Simulation summary

Formula & Symmetry & Case & Method & Remark & Result \\
\hline
second TS in the aqueous Ga-O bond-breaking reaction between HF and the Ga(OH)2(H2O)-OGa(OH)2(H2O) cluster model of Ga2O3 & - & 3 further explicit waters, etchant at 1 mol/L, a path on which the metal first binds the new group; at this point: Ga-O breaks & B3LYP-D4/C-PCM & - & Ga-O bond distance (bond to the leaving group) 2.743 angstrom; imaginary frequency magnitude 87 cm⁻¹ \\
Si(100)-(2×1), with one OH and one H on each dimer, and every OH on the same side of the row & - & etch step (*Si)2(*SiH)Si(OH) + HF(g) → (*Si)2(*SiH)SiF + H2O(g) (HF replacing OH), 1.18 nm² cell & r2SCAN+rVV10 & not checked against measurements & adsorption energy before reaction (negative if bound) -0.73 eV; ΔEr from isolated reactants to desorbed products -0.35 eV; reaction energy to the adsorbed products, referenced to the separated reactants, excluding desorption -0.78 eV; reaction energy of the product desorption step 0.43 eV \\
Ta & Im-3m & suspended (100)-oriented film, 2.98 nm in thickness,, thickness of 18 atomic planes & r²SCAN & this method missed its lab check on elements' work functions & Φ 3.78 eV \\
aqueous conversion of [Cu(C3H4N2)2]⁺ (linear, singlet, ligand bound by 2 ring N, protonated at ring N ×2) to [Cu(C3H4N2)2(H2O)2]⁺ (seesaw, singlet, ligand bound by 2 ring N, protonated at ring N ×2) & - & balanced by liquid water; ligand, in any protonation state: pyrazole & ωB97M-V/SMD//B3LYP-D4 with 12 explicit outer waters and a learned potential's vibrations & not checked against measurements; unsure by about 10 kJ/mol & ΔG°(25 °C) 3.0 kJ/mol \\
indium zinc oxide (amorphous, 2 In per 1 Zn) & - & In atom (bonded to 6 O; 3.46 Å from the defect) at an O vacancy holding one H (charge +1; as H on metal; the missing O was bonded to 3 In; nearest metals In at 1.8 Å, In at 2.1 Å, In at 3.5 Å, In at 3.6 Å and In at 3.6 Å) & LAK on r2SCAN geometries & such values missed their lab check, which had only other elements; a learned potential made the glass; includes a lasting rearrangement of the glass & ¹¹⁵In quadrupolar coupling constant C_Q -251 MHz \\
Gd-substituted wurtzite Al0.75Sc0.25N (8.33% cation-site substitution) & - & stress-free, Al32Sc12Gd4N48 SQS supercell, one configuration & LDA & the same calculation in r2SCAN+rVV10 missed its lab check & kt² 19.9 % \\
amorphous InGaZnO4 with a low mass density of 4.75 g cm⁻³ & - & Ga atom (bonded to 4 O; 3.96 Å from the defect) at an O vacancy holding one H (charge -1; as H on metal; the missing O was bonded to 2 In and 1 Ga; nearest metals Ga at 1.7 Å, In at 2.6 Å, Ga at 3.2 Å, Zn at 3.3 Å and In at 3.5 Å) & r²SCAN & such values missed their lab check; a learned potential made the glass; it may ionize in a larger cell; metals trap two of the electrons, and in HSE06 such forms are almost never as stable as charge +1 & ⁷¹Ga C_Q 20.3 MHz; electric field gradient asymmetry parameter 0.53 \\
gas-phase reaction Si(NMe2)3(NiPr2) → SiH(NMe2)3 + iPrN=CMe2 & - & - & transition-state theory on ωB97M-V//PBE0-D3(BJ) & not checked against measurements & lg(k∞/s⁻¹) at T = 200 °C -21.8; lg(k∞/s⁻¹) at T = 300 °C -15.8; lg(k∞/s⁻¹) at T = 400 °C -11.5 \\
the gas-phase dissociative ionization e⁻ + NiCl2(OMe2) → NiCl(OMe2)⁺ + Cl + 2 e⁻ & - & - & ωB97M-V//ωB97X-D3(BJ) & not checked against measurements & thermochemical threshold at 0 K 11.00 eV \\
dissociative electron attachment to gas-phase WCl2(OH) yielding WCl(OH)⁻ + Cl & - & - & r2SCAN-D4//ωB97X-D3(BJ) & not checked against measurements & thermochemical threshold at 0 K 3.49 eV \\
a-Al2O3/a-InGaZnO4 stack & - & O atom (bonded to 3 Al at 1.80 to 1.91 Å; 1.9 Å from the defect's centre; 5.2 Å into the amorphous Al2O3 from the interface) at an O vacancy with added 2 F (charge 0; 5.6 Å into the amorphous Al2O3 from the interface) in a stack & PBEsol ΔSCF on HSE06 geometries & atoms' shifts narrowly missed their lab check; one small model of the interface; the band offset between the layers probably has the wrong sign & EB − ⟨EB⟩ for O 1s (average taken inside the amorphous InGaZnO4 without the defect) 1.12 eV; initial-state component of the O 1s binding-energy shift, referenced to the average peak position inside the pristine a-InGaZnO4 -0.25 eV; O 1s final-state shift, referenced to the mean peak position in the interior of the pristine amorphous InGaZnO4 1.37 eV \\
Rh1 Te1 & P63/mmc & r2SCAN-relaxed structure & r2SCAN + Boltzmann transport with a constant mean free path & not checked against measurements & Δρ⊥/ρ0 (orbital, averaged over three axes, Bλ = 100 T·nm) 1.6 %; Δρ⊥/ρ0 (orbital, averaged over three axes, Bλ = 1000 T·nm) 33 %; longitudinal orbital MR ratio [ρ(B) − ρ(0)]/ρ(0) at Bℓ = 100 T nm, three-axis mean 0.65 %; longitudinal orbital MR ratio [ρ(B) − ρ(0)]/ρ(0) at Bℓ = 1000 T nm, three-axis mean 12 % \\
2-atom tungsten cluster adsorbed on the hydrogen-passivated 4H-SiC(0001) surface (one H per outermost Si) & - & lowest-energy structure found, surface reactions included & r2SCAN+rVV10 & this method missed its lab check; it reacts with the surface, and a lower structure may well be missing & per-atom dissociation energy of the supported cluster into isolated adatoms 1.50 eV; per-atom energy with the bulk metal as zero 4.03 eV; Eb/n relative to isolated gas-phase atoms (positive = bound) 4.32 eV \\
SiO2 (amorphous) on Ga2O3(-201) (β phase) & - & Ga atom (bonded to 6 O at 1.94 to 2.10 Å; 7.0 Å into the β-Ga2O3 from the interface) in a stack & r2SCAN ΔSCF on HSE06 geometries & atoms' shifts narrowly missed their lab check; one small model of the interface & EB(Ga 2p) − mean EB(Ga 2p, β-Ga2O3 interior) -0.08 eV \\
alpha-quartz SiO2 & P3221 & Mg_Si–N_O, charge +2, spin 1/2, about C1 symmetry, nucleus: O with 2 Si at 1.60 to 1.63 Å, 3.7 Å from the atom with the most spin & HSE06 & - & a_iso(¹⁷O) -2.13 MHz; ¹⁷O dipolar hyperfine coupling T (A∥ = a_iso + 2T) -0.45 MHz; ¹⁷O quadrupolar coupling constant CQ -5.55 MHz; asymmetry parameter η 0.26; net unpaired spin inside the atomic Voronoi polyhedron 0.001 electrons; p-orbital spin population in the atom's PAW sphere 0.001 electrons \\
In-Ga-Zn oxide (amorphous, 4:1:1 metal atomic ratio) & - & O atom (bonded to 3 In; 3.01 Å from the defect) at an O vacancy holding one H (charge -1; as H on metal; the missing O was bonded to 3 In and 1 Zn; nearest metals Zn at 1.6 Å, In at 2.1 Å, In at 2.2 Å, In at 3.6 Å and In at 3.7 Å) & LAK on r2SCAN geometries & such values missed their lab check; a learned potential made the glass; it may ionize in a larger cell; metals trap two of the electrons, and in HSE06 such forms are almost never as stable as charge +1; includes a lasting rearrangement of the glass; the sign means little, as η is near 1 & C_Q(¹⁷O) 1.94 MHz \\